Computed values

compound	case	theory	remark	result
clean rutile SnO2 (110) surface	ordered monolayer of the phosphonic acid C6H7O3P (R-PO(OH)2 → RPO3H* + H*, R = phenyl, H* on a surface anion), 2.33 molecules per nm², 1 per cell	rev-vdW-DF2	this kind of calculation missed its lab check; sensitive to the slab's thickness; such changes were mostly too negative; protons moved, so the layer isn't quite the equation's product	ΔWF upon coating (vacuum-level offset, band bending not included) -1.41 eV
bare rutile TiO2(110)	ordered monolayer of the thiol C11H25NS (R-SH → RS* + H*, R = 11-aminoundecyl, H* on a surface anion), 5.23 molecules per nm², 2 per cell	r2SCAN+rVV10 on rev-vdW-DF2 geometries	this kind of calculation missed its lab check; sensitive to the slab's thickness; such changes were mostly too negative; not every molecule is bonded to the surface; protons moved, so the layer isn't quite the equation's product	ΔWF upon coating (vacuum-level offset, band bending not included) -0.32 eV
clean silver (111) surface	ordered monolayer of the carboxylic acid C7HF5O2 (R-COOH → RCOO* + ½ H2, R = pentafluorophenyl), 3.47 molecules per nm², 2 per cell	rev-vdW-DF2	this kind of calculation missed its lab check; such changes were mostly too negative	WF shift vs. uncoated substrate 1.09 eV
bare GaN(10-10)	ordered monolayer of the phosphonic acid C6H6F9O3P (R-PO(OH)2 → RPO3H* + H*, R = 1H,1H,2H,2H-perfluorohexyl, H* on a surface anion), 2.43 molecules per nm², 2 per cell	BEEF-vdW on rev-vdW-DF2 geometries	this kind of calculation missed its lab check; such changes were mostly too negative; protons moved, so the layer isn't quite the equation's product	ΔWF upon coating (vacuum-level offset, band bending not included) 1.30 eV
bare AlN(10-10)	ordered monolayer of the thiol C7H8S (R-SH → RS* + H*, R = benzyl, H* on a surface anion), 4.32 molecules per nm², 2 per cell	r2SCAN+rVV10 on rev-vdW-DF2 geometries	this kind of calculation missed its lab check; such changes were mostly too negative	ΔWF upon coating (vacuum-level offset, band bending not included) -0.26 eV
clean rhodium (111) surface	ordered monolayer of the thiol C7H8S (R-SH → RS* + ½ H2, R = benzyl), 3.22 molecules per nm², 1 per cell	r2SCAN+rVV10 on rev-vdW-DF2 geometries	this kind of calculation missed its lab check; such changes were mostly too negative	WF shift vs. uncoated substrate -1.34 eV
bare wurtzite ZnO(10-10)	ordered monolayer of the thiol C12H23F3S (R-SH → RS* + H*, R = 12,12,12-trifluorododecyl, H* on a surface anion), 3.98 molecules per nm², 2 per cell	r2SCAN+rVV10 on rev-vdW-DF2 geometries	this kind of calculation missed its lab check; such changes were mostly too negative	ΔWF upon coating (vacuum-level offset, band bending not included) 0.86 eV
bare tetragonal SrTiO3(001), TiO2-ended	ordered monolayer of the phosphonic acid C6H7O3P (R-PO(OH)2 → RPO3H* + H*, R = phenyl, H* on a surface anion), 3.3 molecules per nm², 1 per cell	BEEF-vdW on rev-vdW-DF2 geometries	this kind of calculation missed its lab check; such changes were mostly too negative	ΔWF upon coating (vacuum-level offset, band bending not included) -1.05 eV
unmodified RuAl (110) surface	ordered monolayer of the alkyne C6H10 (R-C≡CH → RCC* + ½ H2, R = butyl), 3.99 molecules per nm², 1 per cell	optB88-vdW on rev-vdW-DF2 geometries	this kind of calculation missed its lab check; r2SCAN+rVV10's magnetism here may be an artefact; such changes were mostly too negative; noisy by about 0.05 eV	WF shift vs. uncoated substrate -0.72 eV
OH-terminated 4H-SiC(0001), one OH per outermost Si atom	ordered monolayer of the silanetriol C4H12O3Si (O-H* + R-Si(OH)3 → O-Si(OH)2R* + H2O, R = butyl), 4.88 molecules per nm², 2 per cell	BEEF-vdW on rev-vdW-DF2 geometries	this kind of calculation missed its lab check; on the hexagonally stacked one of this polytype's two terraces; such changes were mostly too negative; the silanes aren't cross-linked; the uncoated slab has two close forms, which differ in work function	ΔWF upon coating (vacuum-level offset, band bending not included) -0.27 eV
bare monoclinic HfO2(001)	ordered monolayer of the alcohol C10H5F17O (R-OH → RO* + H*, R = 1H,1H,2H,2H-perfluorodecyl, H* on a surface anion), 3.79 molecules per nm², 1 per cell	BEEF-vdW on rev-vdW-DF2 geometries	this kind of calculation missed its lab check; such changes were mostly too negative; the surface may rebuild to a lower form	ΔWF upon coating (vacuum-level offset, band bending not included) 0.60 eV
bare Co(0001)	ordered monolayer of the alcohol C10H5F17O (R-OH → RO* + ½ H2, R = 1H,1H,2H,2H-perfluorodecyl), 3.81 molecules per nm², 2 per cell	rev-vdW-DF2	this kind of calculation missed its lab check; such changes were mostly too negative	WF shift vs. uncoated substrate 0.29 eV
bare Pd(111)	ordered monolayer of the phosphonic acid C6H7O3P (R-PO(OH)2 → RPO3H* + ½ H2, R = phenyl), 3.81 molecules per nm², 2 per cell	BEEF-vdW on rev-vdW-DF2 geometries	this kind of calculation missed its lab check; r2SCAN+rVV10's magnetism here may be an artefact; such changes were mostly too negative	WF shift vs. uncoated substrate -1.10 eV
unmodified NiAl (110) surface	ordered monolayer of the phosphonic acid C11H26NO3P (R-PO(OH)2 → RPO3H* + ½ H2, R = 11-aminoundecyl), 3.46 molecules per nm², 2 per cell	BEEF-vdW on rev-vdW-DF2 geometries	this kind of calculation missed its lab check; such changes were mostly too negative	WF shift vs. uncoated substrate -1.78 eV
bare TiN(100)	ordered monolayer of the carboxylic acid C8H8O2 (R-COOH → RCOO* + ½ H2, R = benzyl), 4.48 molecules per nm², 2 per cell	optB88-vdW on rev-vdW-DF2 geometries	this kind of calculation missed its lab check; such changes were mostly too negative; noisy by about 0.05 eV	WF shift vs. uncoated substrate 0.32 eV
uncovered (0001) surface of the hexagonal phase of La2O3	ordered monolayer of the alcohol C4H10O (R-OH → RO* + H*, R = butyl, H* on a surface anion), 2.99 molecules per nm², 2 per cell	rev-vdW-DF2	this kind of calculation missed its lab check; such changes were mostly too negative; includes a rearrangement of the surface	ΔWF upon coating (vacuum-level offset, band bending not included) -1.09 eV